DFT results

BiLu3Se2 (#164) by HSE06 with spin-orbit coupling → computed electronic band gap 0.0 eV
InPd2La (#194) by r²SCAN → net magnetic moment μ 0.0 μ_B/atom
(210) ordered V3Ge0.5Si0.5 surface (#200) by r²SCAN → WF 4.2 eV
ZrSc3O (#8) by GGA-PBEsol → mean atomic volume 18 A^3/atom
HgAg2GeSeS3 (#8) by a learned potential, on slabs that it relaxed and DFT didn't → Wulff-averaged surface energy from slabs optimized by a machine learning interatomic potential without DFT relaxation 0.45 J/m^2, relative area of the predominant {hkl} family on the equilibrium crystal shape (ECS), from MLIP-optimized slabs without DFT reoptimization 29 %, flatness of the Wulff construction from slabs optimized with a machine-learned interatomic potential and not with DFT 1.074, elongation of the equilibrium crystal shape from slabs relaxed with a machine-learned potential rather than DFT 1.09, sphericity of the equilibrium crystal shape from slabs relaxed with a machine-learning potential rather than DFT 0.92
Re2Y5O12 (#12) by r²SCAN → K_0 178 GPa
Ti3Co2Ga3 (P-62m) by r²SCAN → heat of formation -0.5 eV atom⁻¹
Ir3Y2Si5 (#72) by DFT-LDA → mean atomic volume 16 A^3/atom
Bi2Mg3 (#206) by r²SCAN → net magnetic moment μ 0.0 μ_B/atom
Hf4N5 (I4/m), (130) surface by DFT-LDA → surface energy per unit area 1.6 J/m^2
CuZnS2 (I-42d) by HSE → computed electronic band gap 0.0 eV
AgCuHgSiSe4 (Pc), neutral Se vacancy by r2SCAN+rVV10 → change in total cell magnetization due to one vacancy 0.00 μB
AlInS3 (#169) by the study of doping limits (r2SCAN, against HSE06's band edges) → n-type doping limit (E_CBM − E_F) 0.19 eV, p-type Fermi-level pinning energy above the valence-band maximum 0.85 eV
1T-ZrTe2 (#164) by r2SCAN+D4 → K_0 24 GPa
(230) ordered Hg0.75Cd0.25Se surface (#31) by r2SCAN+rVV10 → surface energy per unit area 0.3 J/m^2
(120) BeZn4S5 surface (#82) by r²SCAN → surface energy per unit area 0.6 J/m^2